the Pt₂TaSi₃(010) surface (Pmc2₁, #26) (d_slab = 9.3 Å) was studied in MACE-MPA-0 (machine-learned potential), where its surface energy γ equals 2.27 J m⁻².